| Compound | Space group | Case | Theory | Remark | Result |
|---|---|---|---|---|---|
| tetragonal NaBiO2 | P4mm | - | DFT-PBEsol | doubtful | hole mass (harmonic mean over directions) 1.614 m_e |
| rhombohedral GaAlO3 | R3 | - | DFT-r2SCAN | - | hole mass (harmonic mean over directions) 1.679 m_e |
| orthorhombic Mg3Zn5O8 | Imm2 | - | DFT (LDA) | - | hole mass (harmonic mean over directions) 0.943 m_e |
| HfSnS4 | P-3m1 | +0.8% uniaxial strain along [11-20] | r2SCAN+D3(BJ) | doubtful | hole mass (harmonic mean over directions) 0.923 m_e |
| monoclinic Ga2AlAs3 | Cc | - | DFT-PBE | - | hole mass (harmonic mean over directions) 0.138 m_e |
| MgZn3Se4 | Pmm2 | - | LAK | - | hole mass (harmonic mean over directions) 0.384 m_e |
| Ge3Hf3N8 | C2 | - | DFT-PBEsol | - | hole mass (harmonic mean over directions) 0.824 m_e |
| CsCl-type CsI | Pm-3m | - | PBEsol+D3(BJ) | - | hole mass (harmonic mean over directions) 0.761 m_e |
| rhombohedral Na2SnWO6 | R-3 | - | mBJ | - | hole mass (harmonic mean over directions) 3.175 m_e |
| rhombohedral RbAgBrI | R3m | - | PBE+D3(BJ) | - | hole mass (harmonic mean over directions) 0.862 m_e |
| AlGa3O6 | R3 | +3% biaxial strain in the (0001) plane, other dimensions held | r2SCAN+D3(BJ) | - | hole mass (harmonic mean over directions) 1.677 m_e |
| orthorhombic WMoO6 | Pmn2_1 | +2% biaxial strain in the (010) plane, other dimensions held | r2SCAN+rVV10 | - | hole mass (harmonic mean over directions) 1.912 m_e; energy relative to the unstrained cell 9.338 meV/atom; mean in-plane stress, positive in tension 6.139 GPa |
| tetragonal ZnSnO2 | P4mm | - | rev-vdW-DF2 | doubtful | hole mass (harmonic mean over directions) 0.969 m_e |
| GeSiO4 | P321 | - | DFT (LDA) | - | hole mass (harmonic mean over directions) 2.034 m_e |
| rhombohedral Sc2CaSnO6 | R3 | - | DFT-PBE | doubtful | hole mass (harmonic mean over directions) 2.983 m_e |
| monoclinic Ta3VO10 | Pm | on the lattice of Ta3NbO10 | PBE+U | - | hole mass (harmonic mean over directions) 2.801 m_e |